First-principles data

zinc-blende GaP (F-43m), Y on Ga's site, charge 0, atom: P with 3 Ga at 2.34 Å and 1 Y at 2.63 Å, 2.6 Å from the defect / r2SCAN / ground-state Bader charge of P -1.06 e / P Bader charge variation ΔQ with respect to the perfect lattice -0.26 e
wurtzite gallium mononitride (P6₃mc), P atom occupying a N lattice site complexed with a Li atom occupying a Ga lattice site, charge -2, atom: P with 3 Ga at 2.19 Å and 1 Li at 2.23 Å, part of the defect / r2SCAN / ground-state Bader charge of P -1.04 e